Calculated properties

Calculations on Rh at a Σ3(110) twist GB in bcc Mo (solute concentration at the boundary of 1 atom/0.84 nm²) with RPBE (remark: the same calculation in r2SCAN missed its lab check) yield an energy change on moving the solute from a substitutional site in bulk Mo to the most stable segregation site of -0.47 eV.